DFT results

| compound | system | method | remark | result |
|---|---|---|---|---|
| a-InGaZnO (In:Ga:Zn = 2:1:3) | 36 Zn atoms, quenched, defect-free, sample ID 1 | r2SCAN with semicore states | such values missed their lab check; a learned potential made the glass | mean size of the quadrupole coupling C_Q of ⁶⁷Zn (over all) 24.1 MHz; mean size of the quadrupole coupling C_Q of ⁶⁷Zn (over the 30 bonded to 4 O) 22.4 MHz; mean size of the quadrupole coupling C_Q of ⁶⁷Zn (over the 4 bonded to 5 O) 22.7 MHz |
| isolated system of one neutral iron atom and one neutral arsenic atom | lowest electronic state found, head-on collision, vs. center-of-mass energy | scalar-relativistic Hartree-Fock | not checked against measurements | distance of closest approach (at 3000 eV) 0.3868 Å |